NiTa2O6 (nickel tantalate) (space group Cmmm) by PBEsol+DMFT (remark: not the ground state) → max. long-lived d moment (PM state) 1.856 Bohr magnetons, instantaneous d-shell moment (maximum over sites) 1.899 Bohr magnetons
Fe4C3O (space group R-3m) by PBEsol+DMFT → max. long-lived d moment (PM state) 1.315 Bohr magnetons, instantaneous d-shell moment (maximum over sites) 2.131 Bohr magnetons, quasiparticle mass enhancement 1/Z 2.570
CoSi2 (cobalt disilicide) (space group Pnnm) by PBEsol+DMFT → max. long-lived d moment (PM state) 0.098 Bohr magnetons, instantaneous d-shell moment (maximum over sites) 1.320 Bohr magnetons, quasiparticle mass enhancement 1/Z 1.194
MgMnSi (space group P4/nmm) by PBEsol+DMFT → max. long-lived d moment (PM state) 2.085 Bohr magnetons, instantaneous d-shell moment (maximum over sites) 2.685 Bohr magnetons
TiInBr6 (space group R-3) by PBEsol+DMFT → max. long-lived d moment (PM state) 0.652 Bohr magnetons, instantaneous d-shell moment (maximum over sites) 1.482 Bohr magnetons, quasiparticle mass enhancement 1/Z 1.823
TiGa12 (space group Im-3) by PBEsol+DMFT → max. long-lived d moment (PM state) 0.224 Bohr magnetons, instantaneous d-shell moment (maximum over sites) 1.665 Bohr magnetons, quasiparticle mass enhancement 1/Z 1.067
AuCuFe2O4 (space group P-6m2) by PBEsol+DMFT → max. long-lived d moment (PM state) 4.742 Bohr magnetons, instantaneous d-shell moment (maximum over sites) 4.766 Bohr magnetons
Fe7SnAl4 (space group P-3m1) by PBEsol+DMFT → max. long-lived d moment (PM state) 1.691 Bohr magnetons, instantaneous d-shell moment (maximum over sites) 2.281 Bohr magnetons